AM05 run on Mg3ZnSi2S8 (space group R-3m) (remark: doubtful: it includes the strain energy of another functional's geometry) finished: energy relative to the composition-weighted average of Mg2SiS4 and Zn2SiS4 in their Fd-3m forms = 3.570 meV per atom